Computed values

Formula, Space group, Case, Method, Remark, Result
CdPd5, #12, -, r2SCAN meta-GGA, -, bulk modulus 164 GPa
MoSe3, #63, -, rVV10, -, calculated band gap 0.00 eV
IrZn2Ge, -, "(0001) film, about 8 Å thick (on the ordered crystal's own axes), with Cu for the outermost Zn", DFT (PBEsol), -, work function 4.53 eV
Mo4Nb3Ti, #47, "Ta_Nb (site 1 of 2), 1 of 12 replaced", HSE06 hybrid DFT, -, density of states within about 0.4 eV of the Fermi level 0.793 states/eV per atom
Sn2ZrSe6, #148, "2D sheet, 2 layers thick", r2SCAN+D3(BJ), -, cleavage energy 0.31 J/m2
Ba8La, I4/mmm, "(100) surface, 6.3 Å film", WC, -, work function 0.63 eV
CrAlCa2F10, #2, -, SevenNet-0+D3(BJ) (machine-learned potential), -, volume 13.9 Å³/atom
Ir3HfCa2, #194, "neutral V_Hf, 36-site supercell, all Δμ = 0 relative to the elemental phases", TM, doubtful: it includes the strain energy of another functional's geometry, defect formation energy 4.02 eV
ordered Cs2Cd0.5Zn0.5Pb, #12, "neutral V_Cd, 32-site supercell, all Δμ = 0 relative to the elemental phases", DFT-LDA, doubtful: it includes the strain energy of another functional's geometry, defect formation energy 0.94 eV
InAg3, #59, "(1 0 0)-oriented surface, d_slab = 4.7 Å", DFT-LDA, -, calculated band gap 0.00 eV
ullmannite-type IrSbSe, -, "(0 0 1)-oriented surface, d_slab = 6.2 Å", HSE06 hybrid DFT, -, calculated band gap 0.92 eV
Co4IrRu2Ti, #12, "Fe_Co (site 1 of 3), 1 of 16 replaced", HSE06 hybrid DFT, doubtful: it includes the strain energy of another functional's geometry, substitution energy -14.05 eV
ordered BaSe0.5Te0.5, #166, "(11-20)-oriented surface, d_slab = 9.5 Å", SevenNet-l3i5 (machine-learned potential), -, surface energy 0.45 J/m2
OsZrAs, #157, "Sb_As (next to 6 Os and 3 Zr), 1 of 9 replaced", DFT-LDA, "doubtful: the cells may differ in a second way, such as a distortion that only some of them made, so their differences needn't come from the stated change", density of states within about 0.4 eV of the Fermi level 0.464 states/eV per atom
InCsF3, #148, -, DFT (PBEsol), doubtful, mean electron mass 0.66 m_e
TcSrO3, #74, "neutral V_O (5-fold site), 30-atom supercell", r2SCAN meta-GGA, -, density of states within about 0.4 eV of the Fermi level 0.486 states/eV per atom